Relaxed structures from a DFT study of Ni on Si's site at the perfect 60° dislocation in Si (Fd-3m)

They can include metastable forms and reference structures, such as a clean host or a free molecule. Learned potentials proposed many of the starting structures, and made any amorphous part.

The defect in the dipole's cell (NiSi575), relaxed in r2SCAN:
576
Lattice="18.2425 -18.9558 -1.0481 21.6862 18.9558 0.6063 0 0 15.3992" pbc="T T T"
Si 17.629 -2.762 -0.059
Si 23.8 -0.426 -0.15
Si 25.931 0.409 -0.133
Si 19.809 -16.202 -0.002
Si 15.417 -15.433 0.029
Si 22.098 -15.402 0.015
Si 20.044 -6.728 0.05
Si 15.478 -3.598 0.005
Si 22.102 -3.571 -0.026
Si 24.308 -2.753 0.001
Si 15.617 -13.084 0.117
Si 22.268 -13.033 0.065
Si 17.828 -12.255 0.077
Si 24.544 -12.269 0.109
Si 17.881 -9.896 0.098
Si 24.593 -9.874 0.109
Si 20.094 -9.091 0.078
Si 13.496 -6.835 0.138
Si 26.844 -6.644 0.129
Si 15.639 -5.952 0.083
Si 22.255 -5.933 0.053
Si 11.297 -3.18 0.139
Si 13.532 -9.154 0.165
Si 26.85 -9.072 0.17
Si 29.096 -5.752 0.195
Si 29.098 -3.295 0.158
Si 11.332 -9.888 0.331
Si 31.531 -2.619 0.348
Si 10.892 -0.931 0.328
Si 32.192 -0.3 0.43
Si 9.126 -6.15 0.471
Si 38.783 -0.426 0.502
Si 34.47 0.405 0.5
Si 6.912 -6.796 0.59
Si 9.142 -3.863 0.58
Si 4.989 -2.746 0.749
Si 34.859 2.748 0.668
Si 30.737 3.833 0.875
Si 33.008 6.762 0.867
Si 5.431 -0.41 0.963
Si 7.707 0.311 1.035
Si 1.135 0.409 0.965
Si 30.792 6.119 0.986
Si 8.399 2.62 1.132
Si 28.6 9.851 1.119
Si 29.044 0.86 1.343
Si 10.846 3.29 1.344
Si 10.844 5.744 1.299
Si 26.482 6.718 1.262
Si 13.089 9.061 1.319
Si 26.422 9.061 1.264
Si 24.306 13.06 1.339
Si 28.609 3.109 1.425
Si 17.685 5.911 1.438
Si 24.311 5.92 1.395
Si 13.098 6.634 1.365
Si 19.897 6.706 1.435
Si 19.842 9.069 1.401
Si 15.346 9.862 1.377
Si 22.054 9.872 1.373
Si 22.099 12.232 1.391
Si 15.39 12.258 1.372
Si 17.665 13.02 1.411
Si 24.458 15.413 1.411
Si 15.633 2.726 1.501
Si 17.845 3.546 1.522
Si 24.473 3.573 1.507
Si 17.827 15.39 1.456
Si 20.114 16.185 1.469
Si 22.321 2.739 1.557
Si 13.978 -0.457 1.675
Si 20.531 -0.418 1.744
Si 16.118 0.388 1.669
Si 27.147 -0.326 1.826
Si 22.705 0.396 1.761
Si 16.48 -16.235 1.934
Si 18.728 -15.402 1.925
Si 18.755 -3.571 1.884
Si 14.378 -2.808 1.925
Si 20.939 -2.765 1.877
Si 18.917 -13.043 1.99
Si 21.158 -12.242 1.99
Si 21.213 -9.874 2.003
Si 16.791 -9.099 2.03
Si 23.452 -9.086 2.024
Si 16.736 -6.746 2.008
Si 23.415 -6.708 1.99
Si 18.92 -5.931 1.967
Si 25.649 -5.893 2.032
Si 12.365 -3.906 2.043
Si 25.536 -3.512 1.959
Si 27.776 -2.629 2.027
Si 14.57 -12.262 2.055
Si 14.607 -9.926 2.086
Si 27.974 -9.92 2.114
Si 30.23 -6.617 2.142
Si 12.435 -6.188 2.116
Si 32.519 -5.876 2.243
Si 10.234 -9.162 2.294
Si 32.637 -3.486 2.278
Si 34.983 -2.758 2.341
Si 31.204 0.688 2.312
Si 10.229 -6.862 2.358
Si 35.481 -0.424 2.421
Si 37.752 0.38 2.442
Si 5.867 -5.969 2.537
Si 8.125 -2.954 2.54
Si 5.938 -3.64 2.639
Si 31.742 2.936 2.726
Si 33.942 3.616 2.65
Si 10.846 -0.895 2.774
Si 34.051 5.944 2.759
Si 2.182 -0.4 2.89
Si 4.47 0.407 2.93
Si 8.566 -0.671 2.955
Si 4.944 2.744 2.988
Si 29.71 6.831 2.96
Si 29.696 9.132 3.023
Si 7.294 3.466 3.057
Si 7.417 5.857 3.092
Si 27.546 6.048 3.232
Si 9.708 6.599 3.199
Si 11.964 9.903 3.226
Si 25.328 9.896 3.188
Si 25.354 12.232 3.236
Si 12.158 2.626 3.326
Si 14.293 5.877 3.311
Si 23.204 6.722 3.318
Si 16.487 9.071 3.311
Si 23.145 9.074 3.29
Si 18.727 9.857 3.326
Si 18.775 12.226 3.333
Si 21.016 13.025 3.326
Si 14.41 3.495 3.393
Si 27.621 3.734 3.417
Si 21.019 5.912 3.366
Si 16.529 6.69 3.351
Si 21.187 15.387 3.383
Si 23.431 16.217 3.363
Si 12.692 0.306 3.504
Si 19.003 2.748 3.474
Si 25.547 2.788 3.463
Si 21.186 3.555 3.462
Si 17.222 -0.423 3.639
Si 19.384 0.399 3.639
Si 23.905 -0.399 3.714
Si 26.064 0.476 3.737
Si 19.797 -16.199 3.845
Si 22.106 -3.559 3.824
Si 17.636 -2.767 3.799
Si 15.459 -15.434 3.884
Si 22.087 -15.397 3.862
Si 22.263 -13.031 3.914
Si 17.835 -12.254 3.926
Si 17.886 -9.893 3.948
Si 20.097 -9.087 3.927
Si 20.047 -6.722 3.897
Si 15.641 -5.956 3.938
Si 22.26 -5.926 3.901
Si 15.489 -3.601 3.851
Si 11.223 -2.996 3.853
Si 24.32 -2.745 3.854
Si 15.626 -13.079 3.959
Si 24.54 -12.269 3.957
Si 24.589 -9.877 3.958
Si 13.543 -9.181 4.044
Si 26.847 -9.079 4.02
Si 13.512 -6.87 4.043
Si 26.837 -6.655 3.979
Si 29.09 -5.768 4.042
Si 29.079 -3.32 3.999
Si 11.338 -9.903 4.184
Si 31.508 -2.649 4.194
Si 32.085 -0.321 4.236
Si 9.138 -6.093 4.31
Si 34.414 0.403 4.331
Si 6.923 -6.751 4.434
Si 9.137 -3.795 4.406
Si 38.792 -0.43 4.356
Si 34.921 2.731 4.538
Si 5.013 -2.748 4.61
Si 30.797 3.785 4.732
Si 33.014 6.744 4.72
Si 1.122 0.414 4.809
Si 30.802 6.084 4.84
Si 5.528 -0.422 4.851
Si 7.875 0.29 4.971
Si 8.43 2.626 4.991
Si 28.6 9.897 4.969
Si 26.421 6.869 5.114
Si 26.394 9.175 5.116
Si 10.86 3.299 5.202
Si 10.849 5.749 5.153
Si 24.3 5.942 5.247
Si 13.102 6.637 5.216
Si 13.091 9.062 5.17
Si 15.348 9.861 5.227
Si 22.058 9.873 5.225
Si 22.101 12.234 5.242
Si 15.393 12.255 5.224
Si 24.314 13.049 5.189
Si 28.726 2.98 5.327
Si 17.685 5.909 5.292
Si 19.9 6.704 5.29
Si 19.845 9.07 5.253
Si 17.668 13.016 5.261
Si 17.832 15.383 5.307
Si 24.474 15.408 5.268
Si 20.115 16.183 5.317
Si 15.63 2.729 5.356
Si 22.303 2.753 5.41
Si 17.851 3.543 5.386
Si 24.445 3.589 5.37
Si 13.848 -0.498 5.5
Si 16.015 0.379 5.508
Si 20.548 -0.415 5.576
Si 22.708 0.409 5.58
Si 18.762 -3.571 5.738
Si 20.944 -2.762 5.729
Si 27.24 -0.325 5.713
Si 16.491 -16.235 5.802
Si 18.736 -15.405 5.787
Si 18.918 -13.044 5.845
Si 21.159 -12.243 5.844
Si 23.414 -6.707 5.841
Si 18.93 -5.929 5.819
Si 12.295 -3.732 5.807
Si 25.539 -3.511 5.81
Si 14.382 -2.807 5.764
Si 14.594 -12.273 5.91
Si 14.63 -9.947 5.945
Si 21.213 -9.874 5.855
Si 16.801 -9.095 5.881
Si 23.452 -9.087 5.875
Si 16.747 -6.74 5.859
Si 12.39 -6.058 5.932
Si 25.649 -5.893 5.883
Si 27.786 -2.642 5.876
Si 27.974 -9.918 5.965
Si 30.23 -6.616 5.993
Si 10.243 -9.138 6.131
Si 32.52 -5.875 6.093
Si 32.64 -3.486 6.127
Si 10.224 -6.836 6.197
Si 34.985 -2.76 6.187
Si 31.368 0.652 6.229
Si 35.465 -0.424 6.252
Si 37.747 0.381 6.284
Si 5.881 -5.947 6.394
Si 8.187 -2.946 6.414
Si 29.089 0.883 6.409
Si 5.981 -3.62 6.503
Si 34.009 3.627 6.509
Si 31.828 2.938 6.581
Si 34.075 5.953 6.612
Si 2.158 -0.4 6.722
Si 4.428 0.415 6.741
Si 4.937 2.747 6.829
Si 29.714 6.86 6.789
Si 8.768 -0.722 6.912
Si 7.291 3.478 6.897
Si 7.415 5.865 6.937
Si 29.704 9.159 6.858
Si 27.51 6.188 7.031
Si 9.707 6.604 7.048
Si 27.58 3.909 7.11
Si 23.149 9.084 7.147
Si 11.964 9.905 7.076
Si 25.327 9.922 7.074
Si 25.363 12.255 7.105
Si 12.158 2.597 7.184
Si 14.402 3.486 7.246
Si 14.289 5.872 7.164
Si 21.028 5.915 7.225
Si 16.526 6.688 7.202
Si 23.211 6.729 7.18
Si 16.485 9.069 7.163
Si 18.725 9.857 7.177
Si 18.772 12.226 7.185
Si 21.013 13.024 7.177
Si 21.18 15.385 7.233
Si 23.419 16.213 7.206
Si 19.03 2.753 7.34
Si 25.579 2.8 7.29
Si 21.225 3.559 7.344
Si 12.756 0.282 7.428
Si 17.227 -0.414 7.457
Si 23.829 -0.398 7.542
Si 19.405 0.403 7.474
Si 25.967 0.447 7.544
Si 17.633 -2.757 7.644
Si 19.807 -16.205 7.704
Si 22.096 -15.404 7.718
Si 15.482 -3.592 7.707
Si 22.109 -3.557 7.675
Si 24.318 -2.736 7.699
Si 15.464 -15.435 7.757
Si 15.63 -13.083 7.822
Si 22.267 -13.035 7.767
Si 17.837 -12.252 7.78
Si 24.543 -12.272 7.811
Si 17.887 -9.891 7.801
Si 24.592 -9.876 7.81
Si 20.098 -9.085 7.78
Si 13.503 -6.826 7.838
Si 20.049 -6.721 7.751
Si 26.843 -6.648 7.829
Si 15.645 -5.945 7.783
Si 22.261 -5.924 7.754
Si 11.3 -3.172 7.839
Si 13.544 -9.144 7.863
Si 26.849 -9.075 7.872
Si 29.096 -5.758 7.894
Si 29.096 -3.304 7.852
Si 11.345 -9.871 8.026
Si 31.535 -2.636 8.049
Si 10.892 -0.924 8.029
Si 32.219 -0.327 8.149
Si 9.131 -6.135 8.172
Si 38.781 -0.426 8.215
Si 34.492 0.395 8.212
Si 6.913 -6.767 8.288
Si 9.145 -3.85 8.28
Si 4.989 -2.746 8.449
Si 34.928 2.731 8.415
Si 30.82 3.853 8.521
Si 33.028 6.78 8.556
Si 5.429 -0.41 8.663
Si 7.705 0.31 8.735
Si 1.135 0.406 8.671
Si 30.816 6.14 8.671
Si 29.04 0.944 8.85
Si 8.396 2.62 8.83
Si 28.598 9.888 8.816
Si 28.667 3.202 8.994
Si 10.843 3.291 9.043
Si 10.843 5.744 8.999
Si 26.446 6.84 9.002
Si 13.089 9.061 9.021
Si 26.404 9.152 8.991
Si 24.306 13.06 9.047
Si 17.686 5.914 9.141
Si 24.318 5.939 9.105
Si 13.098 6.635 9.065
Si 19.899 6.709 9.14
Si 19.843 9.072 9.104
Si 15.347 9.862 9.079
Si 22.055 9.875 9.078
Si 22.099 12.235 9.093
Si 15.391 12.258 9.077
Si 17.666 13.02 9.114
Si 24.457 15.414 9.115
Si 15.634 2.729 9.204
Si 17.845 3.549 9.23
Si 17.828 15.389 9.163
Si 20.115 16.185 9.172
Si 22.395 2.763 9.291
Si 24.571 3.597 9.258
Si 13.979 -0.452 9.377
Si 20.558 -0.402 9.445
Si 16.118 0.391 9.372
Si 27.201 -0.28 9.489
Si 22.74 0.415 9.464
Si 18.739 -15.402 9.641
Si 18.764 -3.561 9.585
Si 14.381 -2.802 9.626
Si 20.95 -2.752 9.579
Si 16.495 -16.238 9.666
Si 18.921 -13.041 9.696
Si 21.162 -12.238 9.693
Si 21.218 -9.869 9.704
Si 16.793 -9.095 9.731
Si 23.457 -9.078 9.724
Si 16.74 -6.741 9.709
Si 23.423 -6.696 9.69
Si 18.925 -5.923 9.669
Si 25.657 -5.877 9.731
Si 12.369 -3.897 9.743
Si 25.552 -3.489 9.655
Si 27.793 -2.598 9.715
Si 14.572 -12.26 9.753
Si 14.608 -9.923 9.786
Si 27.974 -9.92 9.816
Si 30.228 -6.615 9.845
Si 12.443 -6.177 9.815
Si 32.517 -5.874 9.95
Si 10.249 -9.138 9.987
Si 32.633 -3.485 9.988
Si 34.979 -2.758 10.048
Si 31.157 0.726 9.957
Si 10.239 -6.843 10.057
Si 35.465 -0.422 10.15
Si 5.866 -5.963 10.243
Si 8.125 -2.951 10.242
Si 37.744 0.381 10.158
Si 5.938 -3.636 10.342
Si 31.719 2.958 10.414
Si 33.932 3.622 10.354
Si 10.845 -0.894 10.475
Si 34.053 5.947 10.451
Si 2.184 -0.401 10.595
Si 4.472 0.405 10.633
Si 29.732 6.896 10.633
Si 8.566 -0.669 10.655
Si 4.945 2.742 10.69
Si 29.71 9.183 10.711
Si 7.295 3.465 10.758
Si 7.418 5.857 10.793
Si 27.578 6.107 10.896
Si 9.708 6.599 10.9
Si 11.963 9.905 10.927
Si 25.323 9.916 10.929
Si 12.153 2.626 11.025
Si 14.291 5.877 11.011
Si 23.208 6.723 11.029
Si 16.486 9.071 11.013
Si 23.146 9.077 10.996
Si 18.725 9.858 11.028
Si 18.775 12.226 11.036
Si 25.351 12.247 10.958
Si 21.016 13.026 11.029
Si 14.403 3.495 11.091
Si 27.924 3.827 11.095
Si 21.023 5.914 11.071
Si 16.527 6.691 11.051
Si 21.188 15.387 11.086
Si 23.432 16.216 11.068
Si 12.69 0.306 11.204
Si 19.016 2.748 11.174
Si 25.782 2.856 11.218
Si 21.205 3.557 11.167
Si 17.227 -0.423 11.337
Si 19.392 0.4 11.337
Si 23.965 -0.359 11.409
Si 26.143 0.525 11.431
Si 22.127 -3.537 11.524
Si 17.635 -2.768 11.499
Si 19.808 -16.199 11.553
Si 15.43 -15.432 11.596
Si 22.094 -15.395 11.566
Si 22.267 -13.029 11.616
Si 17.831 -12.252 11.628
Si 17.887 -9.889 11.649
Si 20.1 -9.08 11.627
Si 20.056 -6.712 11.597
Si 15.635 -5.962 11.639
Si 22.271 -5.909 11.601
Si 15.488 -3.605 11.551
Si 11.221 -2.996 11.553
Si 24.346 -2.713 11.552
Si 15.618 -13.078 11.662
Si 24.542 -12.266 11.658
Si 24.592 -9.872 11.657
Si 13.526 -9.196 11.742
Si 26.848 -9.072 11.72
Si 13.505 -6.881 11.742
Si 26.84 -6.646 11.678
Si 29.088 -5.755 11.742
Si 29.081 -3.3 11.697
Si 11.316 -9.925 11.878
Si 31.492 -2.624 11.893
Si 31.979 -0.27 11.933
Si 9.138 -6.095 12.012
Si 34.347 0.418 12.038
Si 6.923 -6.754 12.138
Si 9.136 -3.797 12.107
Si 38.793 -0.432 12.062
Si 5.014 -2.749 12.316
Si 34.874 2.744 12.255
Si 30.506 3.757 12.297
Si 32.986 6.715 12.406
Si 1.123 0.415 12.512
Si 30.762 6.052 12.504
Si 5.532 -0.423 12.554
Si 7.877 0.289 12.673
Si 8.431 2.626 12.692
Si 28.605 9.894 12.671
Si 26.464 6.812 12.833
Si 26.414 9.133 12.83
Si 10.858 3.298 12.902
Si 10.849 5.748 12.853
Si 24.32 5.935 12.948
Si 13.101 6.637 12.916
Si 13.09 9.062 12.871
Si 15.346 9.861 12.929
Si 22.055 9.872 12.928
Si 22.101 12.233 12.945
Si 15.392 12.255 12.927
Si 24.313 13.055 12.905
Si 15.622 2.725 13.049
Ni 28.626 2.77 12.951
Si 17.682 5.907 12.99
Si 19.896 6.703 12.99
Si 19.842 9.069 12.954
Si 17.666 13.016 12.962
Si 17.83 15.382 13.01
Si 24.474 15.411 12.977
Si 20.113 16.182 13.02
Si 22.352 2.754 13.096
Si 17.841 3.539 13.075
Si 24.512 3.584 13.062
Si 13.845 -0.504 13.198
Si 16.013 0.375 13.204
Si 20.561 -0.412 13.27
Si 22.727 0.409 13.272
Si 18.764 -3.57 13.436
Si 20.948 -2.76 13.426
Si 27.266 -0.245 13.443
Si 16.482 -16.232 13.498
Si 18.732 -15.402 13.485
Si 18.918 -13.041 13.543
Si 21.16 -12.238 13.542
Si 23.425 -6.692 13.54
Si 18.929 -5.93 13.518
Si 12.29 -3.742 13.506
Si 25.563 -3.474 13.511
Si 14.377 -2.814 13.462
Si 14.575 -12.275 13.607
Si 14.62 -9.95 13.644
Si 21.217 -9.868 13.553
Si 16.794 -9.097 13.58
Si 23.458 -9.076 13.573
Si 16.745 -6.742 13.558
Si 12.382 -6.069 13.632
Si 25.663 -5.868 13.582
Si 27.817 -2.585 13.583
Si 27.975 -9.915 13.664
Si 30.228 -6.61 13.692
Si 10.231 -9.161 13.83
Si 32.516 -5.865 13.791
Si 32.631 -3.471 13.822
Si 10.217 -6.855 13.895
Si 34.979 -2.753 13.885
Si 35.44 -0.414 13.94
Si 31.268 0.721 13.944
Si 37.732 0.384 13.979
Si 5.883 -5.957 14.099
Si 8.186 -2.95 14.116
Si 5.982 -3.627 14.207
Si 31.611 3.013 14.221
Si 33.862 3.648 14.178
Si 34.049 5.958 14.309
Si 2.163 -0.397 14.422
Si 4.433 0.416 14.441
Si 29.004 1.031 14.352
Si 4.945 2.748 14.53
Si 29.709 6.817 14.478
Si 8.768 -0.726 14.614
Si 7.296 3.48 14.598
Si 7.417 5.867 14.637
Si 29.695 9.123 14.555
Si 27.571 5.961 14.687
Si 9.708 6.606 14.748
Si 27.701 3.612 14.769
Si 23.152 9.077 14.844
Si 11.964 9.909 14.775
Si 25.339 9.895 14.775
Si 25.369 12.235 14.808
Si 12.156 2.593 14.883
Si 14.4 3.483 14.943
Si 14.287 5.869 14.863
Si 21.027 5.911 14.918
Si 16.523 6.686 14.9
Si 23.213 6.723 14.872
Si 16.483 9.066 14.862
Si 18.722 9.855 14.877
Si 18.771 12.223 14.884
Si 21.011 13.022 14.877
Si 21.18 15.383 14.932
Si 23.418 16.219 14.908
Si 19.017 2.747 15.019
Si 25.578 2.754 15.002
Si 21.208 3.551 15.007
Si 12.755 0.278 15.126
Si 17.224 -0.419 15.151
Si 19.402 0.398 15.164
